First-principles data

Within r2SCAN meta-GGA, BaPdI$_4$O$_{12}$ [P1] is found to have an electron mass (at 4° from c) of 2.3 m_e, an electron mass (at 17° from [110]) of 12 m_e and an electron mass (at 13° from [1−10]) of 31 m_e. C$_{12}$H$_{13}$NO$_2$ [P2$_1$] was studied in r2SCAN+rVV10, where its elastic constant (C11) equals 20.1 GPa, its elastic constant (C12) equals 8.6 GPa, its elastic constant (C13) equals 8.2 GPa, its elastic constant (C22) equals 12.8 GPa, its elastic constant (C23) equals 6.1 GPa and its elastic constant (C33) equals 15.1 GPa. AgPdSb$_4$ [P2$_1$/c] was studied in r2SCAN meta-GGA, where its volume equals 24.5 Å³/atom. Within r2SCAN+rVV10, Pm$_2$PrRb$_3$S$_6$ [C2/m] (remark: 4f levels left out) is found to have a calculated least direct gap of 2.81 eV.